First-principles data

1. triclinic C₄H₁₂BKO₁₂Sr in P1: r2SCAN+rVV10 EFG V_zz (K) 1.84 ×10²¹ V/m², EFG asymmetry parameter η at the K site 0.99, magnitude of the K quadrupole coupling constant 2.68 MHz, highest K NQR frequency 1.54 MHz, EFG V_zz (Sr) 4.41 ×10²¹ V/m², EFG asymmetry parameter η at the Sr site 0.29
2. C12H20MgN2 in P-1: r2SCAN+rVV10 EFG V_zz (Mg) -4.37 ×10²¹ V/m², EFG asymmetry parameter η at the Mg site 0.33, magnitude of the Mg quadrupole coupling constant 21.0 MHz, highest Mg NQR frequency 6.19 MHz
3. orthorhombic Sr₂PtAgIn₄ in Amm2: DFT-r2SCAN EFG V_zz (Ag) 4.02 ×10²¹ V/m², EFG asymmetry parameter η at the Ag site 0.26
4. Cs2KTl3Cl6 in C2/m: r2SCAN+rVV10 EFG V_zz (Cs) 3.38 ×10²¹ V/m², EFG asymmetry parameter η at the Cs site 0.93, magnitude of the Cs quadrupole coupling constant 0.281 MHz, highest Cs NQR frequency 0.055 MHz, EFG V_zz (K) -1.60 ×10²¹ V/m², EFG asymmetry parameter η at the K site 0.79
5. hexagonal Ca₆MnN₅ in P6₃/mcm: DFT-r2SCAN EFG V_zz (Ca) 3.84 ×10²¹ V/m², EFG asymmetry parameter η at the Ca site 0.07, magnitude of the Ca quadrupole coupling constant 3.79 MHz, highest Ca NQR frequency 0.811 MHz, EFG V_zz (Mn) -1.36 ×10²¹ V/m², EFG asymmetry parameter η at the Mn site 0.00
6. trigonal KFePdF₆ in P312: r2SCAN+U EFG V_zz (K) -0.99 ×10²¹ V/m², EFG asymmetry parameter η at the K site 0.00, magnitude of the K quadrupole coupling constant 1.44 MHz, highest K NQR frequency 0.720 MHz, EFG V_zz (Fe) 1.43 ×10²¹ V/m², EFG asymmetry parameter η at the Fe site 0.00
7. K3BiF8 in C2/c: DFT-r2SCAN EFG V_zz (Bi) 11.7 ×10²¹ V/m², EFG asymmetry parameter η at the Bi site 0.44, magnitude of the Bi quadrupole coupling constant 119 MHz, highest Bi NQR frequency 19.6 MHz
8. monoclinic PbIn₂Br₂Cl₂ in C2/m: r2SCAN+rVV10 EFG V_zz (Pb) 6.94 ×10²¹ V/m², EFG asymmetry parameter η at the Pb site 0.67, EFG V_zz (In) -3.47 ×10²¹ V/m², EFG asymmetry parameter η at the In site 0.97, magnitude of the In quadrupole coupling constant 64.8 MHz, highest In NQR frequency 9.93 MHz